{"compound": "MoSSe", "space_group": "#164", "system": "2D sheet, N = 4 layers", "method": "PBE+D3(BJ)", "electron affinity [eV]": 3.81}